{"compound": "monoclinic Sr₃B₂Se₆", "space_group": "C2/c", "method": "r2SCAN+rVV10", "mean on site force constant (Sr) [N/m]": 65, "mean on site force constant (B) [N/m]": 241, "mean on site force constant (Se) [N/m]": 133}